Calculated properties

Calculations on cubic K2SnCl6 (Fm-3m, No. 225) (+2% uniaxial strain along [111]) with r2SCAN meta-GGA yield a calculated Eg of 3.0 eV.